Computed values

At the HSE06-D3(BJ)//r²SCAN+rVV10 level, the etch step (*N)2SiF2 + HF(g) + H2O(g) → (*N)SiF3 + *NH + H2O(g) (HF breaking the Si-N back bond, with H2O as the proton's relay; once the site has reacted with 1 HF) on a-Si3N4 with 4.3 NH2/nm² and 4.3 NH/nm² (Si site, starting coordination 2 F (1.59, 1.60 Å) + 2 N (1.71, 1.73 Å), rupture of the 1.71 Å bond, lateral cell area 1.16 nm²) (remark: not checked against measurements; a better way to the gas may need less; its edge-sharing tetrahedra may be unusually reactive; one patch of a glass that a learned potential made; one site of one small amorphous model; the surface is metastable, as it has a lower form) shows a desorption energy of the gaseous product of 0.41 eV.
At the RPBE//r²SCAN+rVV10 level, the etch step *OH + *OH → *O + H2O(g) (H2O forming from OH and a neighbouring OH; once the site has reacted with 2 HCl) on clean (-111) facet of m-ZrO2 (lateral cell area of 1.33 nm²) (remark: not checked against measurements; a better way to the gas may need less) shows a desorption energy of the gaseous product of 1.14 eV.
According to HSE06-D3(BJ)//r²SCAN+rVV10 with a CCSD(T) cluster correction, the reaction O-H* + AlMe3 → O-AlMe2* + CH4 (first ligand exchange) on Si(111), with one OH on each top Si atom (periodic cell with a 1.15 nm² cross section) (remark: not checked against measurements; includes a rearrangement after desorption) has a desorption energy of the gaseous product of -0.24 eV.
At the RPBE//r²SCAN+rVV10 level, the etch step (*N)(*O)2Si(NH2) + HF(g) + H2O(g) → (*N)(*O)SiF(NH2) + *OH + H2O(g) (HF breaking the Si-O back bond, with H2O as the proton's relay) on amorphous Si2N2O terminated with 1.7 NH2, 3.4 OH and 3.4 NH groups per nm² (Si site, starting coordination 2 O (1.63, 1.64 Å) + 2 N (1.71, 1.72 Å), rupture of the 1.63 Å bond, lateral cell area 1.18 nm²) (remark: not checked against measurements; a better way to the gas may need less; its edge-sharing tetrahedra may be unusually reactive; one patch of a glass that a learned potential made; one site of one small amorphous model; the surface is metastable, as it has a lower form) shows a desorption energy of the gaseous product of 0.38 eV.